First-principles data

Formula	Space group	Case	Method	Remark	Result
VN (vanadium nitride)	Fm-3m	under (001)[110] shear, all other stress components relaxed	r²SCAN	in r2SCAN the structure is unstable, or nearly so, even before it's strained; run without spin, though a magnetic state lies lower at the highest stress	E_strain at shear strain γ = 1.4% 0.8 meV/atom; E_strain at shear strain γ = 3.5% 4.8 meV/atom; E_strain at shear strain γ = 7% 18.7 meV/atom; E_strain at shear strain γ = 10.5% 40.4 meV/atom; E_strain at shear strain γ = 14% 68.3 meV/atom; E_strain at shear strain γ = 17.5% 100.9 meV/atom
InP (indium phosphide)	F-43m	ordered substitutional alloy with Ge occupying 1/8 of the In sites, F-43m In7GeP8 cell, zero net charge, [111] tensile loading, transverse and shear stresses relaxed	r²SCAN	-	strain energy at 1% tensile strain 0.7 meV/atom; strain energy at 2.5% tensile strain 4.2 meV/atom; strain energy at 5% tensile strain 16.8 meV/atom; strain energy at 7.5% tensile strain 37.7 meV/atom; strain energy at 10% tensile strain 66.2 meV/atom; strain energy at 12.5% tensile strain 101.3 meV/atom
Mo3Si (trimolybdenum silicide)	Pm-3n	Cr3Si-type, (001)[010] shear, other stress components relaxed	r²SCAN	past the first instability in r2SCAN	E_strain at shear strain γ = 31.5% 429.0 meV/atom; E_strain at shear strain γ = 35% 502.6 meV/atom; E_strain at shear strain γ = 38.5% 575.4 meV/atom; E_strain at shear strain γ = 42% 643.1 meV/atom
VSi2	P6222	C40 structure, in tension along [0001], other stresses relaxed	r²SCAN	run without spin, though a magnetic state lies lower at the highest stress	strain energy at 1% tensile strain 1.7 meV/atom; strain energy at 2.5% tensile strain 10.0 meV/atom; strain energy at 5% tensile strain 37.3 meV/atom; strain energy at 7.5% tensile strain 78.2 meV/atom; strain energy at 10% tensile strain 129.7 meV/atom; strain energy at 12.5% tensile strain 189.4 meV/atom